Calculated properties

Crystal	Theory	Layer-breathing force constant per unit area (Kz) [GPa/nm]	Shear stiffness Ks [GPa/nm]	Interlayer gap between outermost atomic planes [angstrom]
two-layer GaSiTe slab	r2SCAN+rVV10	37.4	13.0	3.545